Computed values

Q: What does Boltzmann equation in r2SCAN give for Sc4Cr2O9 (P-3c1) (temperature: 300) (remark: without scattering by spins)?
A: The mean lattice thermal conductivity at 300 K by the Boltzmann equation in r2SCAN is 13.64 W/(m K), the lattice thermal conductivity in r2SCAN at 300 K in the worst direction is 13.46 W/(m K) and the ratio of the lattice thermal conductivity in r2SCAN at 300 K in the best direction to that in the worst is 1.04.

Task: estimate the Boltzmann equation in r2SCAN result for orthorhombic Sr2Sc2O5 (Ima2) (temperature: 300).
Answer: mean lattice thermal conductivity at 300 K by the Boltzmann equation in r2SCAN 3.36 W/(m K), lattice thermal conductivity in r2SCAN at 300 K in the worst direction 3.14 W/(m K), ratio of the lattice thermal conductivity in r2SCAN at 300 K in the best direction to that in the worst 1.14, mean width of the phonons, as a share of their frequency, in r2SCAN at 300 K 3.4 % and share of the lattice thermal conductivity that is tunnelling between modes at 300 K by the Boltzmann equation in r2SCAN 17.00 %

Task: estimate the Boltzmann equation in r2SCAN+rVV10 result for monoclinic Zn3In2Te6 (C2) (temperature: 300).
Answer: mean lattice thermal conductivity at 300 K by the Boltzmann equation in r2SCAN 3.76 W/(m K), lattice thermal conductivity in its worst direction at 300 K by the Boltzmann equation in r2SCAN 3.58 W/(m K), ratio of the best direction's lattice thermal conductivity to the worst's at 300 K by the Boltzmann equation in r2SCAN 1.11, mean width of the phonons, as a share of their frequency, at 300 K by the Boltzmann equation in r2SCAN 1.20 % and share of the lattice thermal conductivity that is tunnelling between modes at 300 K by the Boltzmann equation in r2SCAN 1.89 %

Q: What does Boltzmann equation in r2SCAN give for orthorhombic HfZr2N4 (Pnma) (temperature: 300)?
A: The mean lattice thermal conductivity at 300 K by the Boltzmann equation in r2SCAN is 7.19 W/(m K), the lattice thermal conductivity in r2SCAN at 300 K in the worst direction is 3.97 W/(m K), the ratio of the best direction's lattice thermal conductivity to the worst's at 300 K by the Boltzmann equation in r2SCAN is 3.18, the mean width of the phonons, as a share of their frequency, at 300 K by the Boltzmann equation in r2SCAN is 1.93 % and the share of the lattice thermal conductivity that is tunnelling between modes at 300 K by the Boltzmann equation in r2SCAN is 8.63 %.